Computed values

crystal  system  method  remark  result
bare TiN (100) substrate  surface Ti atom (bonded to 5 N, and to O of the adsorbate; 0.5 Å above the adsorbate-free surface's top heavy atom) beside the adsorbed product of the step RuO4 → RuO3* + O*, θ = 0.86 nm⁻²  r2SCAN on r2SCAN+rVV10 geometries  may be in another magnetic state; the product may have lower forms; may include a change of magnetic state  Bader charge of Ti with the core hole (hole charge included) 1.70 e; Ti local magnetic moment (spin part, with core hole) -0.80 μ_B
clean C54-TiSi₂(001)  surface Ti atom (bonded to 8 Si, and to O of the adsorbate; 0.2 Å above the adsorbate-free surface's top heavy atom) beside intact adsorbed OH, θ = 0.64 nm⁻²  r2SCAN on r2SCAN+rVV10 geometries  the thin slab distorts; the surface is metastable, as it has a lower form  Q_Bader of Ti (ground state) 1.51 e; Bader charge of Ti with the core hole (hole charge included) 1.09 e